## MnNi2Rh intermetallic (P4/mmm)
r²SCAN results
plasma energy ħω_p: 5.57 eV
r.m.s. Fermi speed: 3.72 ×10⁵ m/s
bulk resistivity × electron mean free path: 7.03 ×10⁻¹⁶ Ω m²
smallest intraband plasma frequency: 5.47 eV
ωp,max: 5.62 eV
figure of merit ρλ along the optimal transport axis: 6.88 ×10⁻¹⁶ Ω m²

## Hf2Cr4Al3C3 (hafnium chromium aluminum carbide) (C2/c)
r²SCAN results
calculated energy gap: 0.0 eV

## C14H10F2N2O2 (P21/c)
r2SCAN+rVV10 results
electron DOS mass mde: 1.7 m₀
conduction band effective density of states Nc at 300 K: 5.7e+19 cm⁻³
energy separation between the two lowest conduction bands: 0.00 eV
hole effective mass mh*: 7.3 m₀
valence band DOS mass: 7.3 m₀
effective density of states in the valence band at 300 K: 4.9e+20 cm⁻³

## Li2HgZrF8 (lithium mercury zirconium fluoride) (I-4)
r²SCAN results
minimum Li–F interatomic distance: 1.88 Å
minimum Zr–F interatomic distance: 2.08 Å
minimum Hg–F interatomic distance: 2.33 Å

## Sr2Ru7B8 (strontium ruthenium boride) (P42/m)
r²SCAN results
D(EF): 0.28 per eV per atom

## Cs2AmO2Cl4 (C2/m)
r2SCAN+rVV10 results
size of the spin moment per americium atom with spin-orbit interaction included: 2.39 Bohr magnetons
size of the spin moment per oxygen atom with spin-orbit interaction included: 0.15 Bohr magnetons
spin contribution to the total magnetic moment with SOC: 2.85 μB per formula unit

## Li4CoF7 (lithium cobalt fluoride) (Imm2)
r2SCAN+U results
calculated smallest direct gap: 2.52 eV

## Ca(NH2SO3)2·4H2O (C2/c)
r2SCAN + spin-orbit coupling results
spin-orbit-induced spin splitting in the valence band: 0.00 meV
spin-splitting coefficient αVB: 0.00 eV Å
spin splitting ΔCB: 0.00 meV
conduction band spin splitting parameter αc: 0.00 eV Å

## Y2PdZn7 intermetallic (P-4m2)
r²SCAN results
interband ε2 at 0.5 eV: 110
interband ε2 at 0.75 eV: 52
interband ε2 at 1 eV: 34
interband ε2 at 1.25 eV: 21
interband ε2 at 1.5 eV: 14
interband ε2 at 2 eV: 7.5

## C5H11Cl3GaN (P-1)
r2SCAN+rVV10 results
effective mass of holes in a direction inclined at 8° to [1−10]: 3.2 m₀
effective mass of holes in a direction inclined at 6° to [11−1]: 8.2 m₀
effective mass of holes in a direction inclined at 12° to [101]: 15 m₀

## Sr3Rh2Ga9 (Immm)
r²SCAN results
E_form: -0.5 eV/atom

## Ac3MnRe2N8 (actinium manganese rhenium nitride) (P-3m1)
r²SCAN results
minimum Re–N interatomic distance: 1.80 Å
minimum Mn–N interatomic distance: 2.20 Å
minimum Ac–N interatomic distance: 2.41 Å

## Mg2InWO6 (magnesium indium tungsten oxide) (P1)
r2SCAN+U results
electron DOS mass mde: 0.78 m₀
conduction band effective density of states Nc at 300 K: 1.7e+19 cm⁻³
energy difference from the first conduction band to the next with the same spin: 0.78 eV
energy separation to the opposite-spin conduction band minimum: 0.43 eV
hole effective mass mh*: 10 m₀
valence band DOS mass: 12 m₀

## Ra2CeAg5S6 (radium cerium silver sulfide) (C2/m)
r²SCAN results
Vzz at the Ra nucleus: 4.96 ×10²¹ V/m²
ηQ(Ra): 0.44

## Ti2Mo3Si4 (titanium molybdenum silicide) (Pnma)
r²SCAN results
n(Ti 3d) per atom summed over filled states: 2.9
occupied Ti 3d band centre relative to EF: -2.29 eV
n(Mo 4d) per atom summed over filled states: 5.6
occupied Mo 4d band centre relative to EF: -3.07 eV
n(Si 3p) per atom summed over filled states: 2.8
occupied Si 3p band centre relative to EF: -4.17 eV

## RhPt3Al4 (R3)
r²SCAN results
Fermi-level density of states g(EF) in the presence of SOC: 0.43 per eV per atom
binding energy per atom relative to free atoms (SOC included): 5.43 eV/atom